## Al$_{3}$CdPd$_{2}$ in No. 42
PBEsol results
atomic volume: 17 Å^3/atom